Simulation summary

r2SCAN+U run on La₁₂Mo₁₁O₃₆ [P1] finished: magnetization M = 0.0 μ_B/atom
r²SCAN run on MgBe2N2 [P63/mmc] finished: magnetization M = 0.0 μ_B/atom
r2SCAN+rVV10 run on Cs₂CuNbTe₄ [Fddd] finished: magnetization M = 0.0 μ_B/atom
r2SCAN+rVV10 run on GaSe [P6̄2c] finished: magnetization M = 0.0 μ_B/atom
r2SCAN+rVV10 run on LuZnAsO [R3̄m] finished: magnetization M = 0.0 μ_B/atom
r²SCAN run on Zn₂Al₂Se₅ [P2₁] finished: magnetization M = 0.0 μ_B/atom
r²SCAN run on Mo₅N₉ [P6̄m2] finished: magnetization M = 0.0 μ_B/atom
r²SCAN run on Cu₃HfTa₆O₁₉ [P6₃/m] (remark: the magnetic order is undecided) finished: magnetization M = 0.0 μ_B/atom
r²SCAN run on Nd8As7AtO32 [P1] (remark: 4f moments left out) finished: magnetization M = 0.0 μ_B/atom
r²SCAN run on Pt₃CuAg₂ [P3̄1m] finished: magnetization M = 0.0 μ_B/atom
r²SCAN run on Zr4MoC5 [R-3m] finished: magnetization M = 0.0 μ_B/atom
r²SCAN run on Zr3InC2Bi [P21/m] finished: magnetization M = 0.0 μ_B/atom
r2SCAN+rVV10 run on RbIn3Mo12Te5S7 [Pm] finished: magnetization M = 0.0 μ_B/atom
r²SCAN run on RbBa₄Nb₁₁O₂₂ [P4/mmm] finished: magnetization M = 0.0 μ_B/atom
r²SCAN run on Tb₂CdS₄ [Pnma] (remark: 4f moments left out) finished: magnetization M = 0.0 μ_B/atom
HSE06 run on Mg₂Ni₂Ta₂O₉ [P3̄c1] (remark: the magnetic order is undecided) finished: magnetization M = 0.0 μ_B/atom